Computed values

1. As1 Ca2 Rh3 in R-3m, no. 166, (0001) in-plane biaxial strain of -0.5%: PBEsol atomic volume 17 Å³ per atom
2. Cr1 Mo1 V2 in Fm-3m, no. 225, +1.5% axial strain in the [110] direction: HISS (remark: without LO-TO splitting) maximum zone-center phonon frequency (no LO-TO splitting) 349 cm-1
3. BiGaO3 in Pcca, +2.4% uniaxial strain along [001], other dimensions held: r2SCAN+D4 (remark: without LO-TO splitting) maximum zone-center phonon frequency (no LO-TO splitting) 737 cm-1
4. Bi1 Sb1 Se3 in P2₁/m, no. 11: r2SCAN formation energy per atom -0.3 eV per atom